DFT results

Formula; Symmetry; System; Theory; Remark; Result
GaAlNP; Pmm2; Ga-site Zn (Zn(Ga)), on 1 of 8 sublattice sites; DFT (PBE); -; "lattice constant a 3.434 Å; lattice constant b 3.578 Å; lattice constant c 5.038 Å; mean distance from the doped site to its 4 nearest neighbours 2.240 Å; change in volume per atom -0.206 %"
YSc2Al2N5; C2/m; -; PBE0; -; calculated band gap 2.42 eV
CaMgSi2O6 (calcium magnesium disilicate); R-3; -; DFT (PBEsol); doubtful; hole mass (harmonic mean over directions) 4.790 m_e
Y2AlSi2; Immm; Al-site In (In(Al)), 14.3% In doping; r2SCAN meta-GGA; -; "lattice constant a 4.096 Å; lattice constant b 5.745 Å; lattice constant c 8.741 Å; mean distance from the doped site to its 4 nearest neighbours 2.734 Å; change in volume per atom 1.129 %"